Calculated properties

formula, symmetry, method, avg. Bader vol. (Nb) [Å^3], avg. Bader vol. (B) [Å^3]
NbB₂, I4₁/amd, r2SCAN, 11.2, 8.2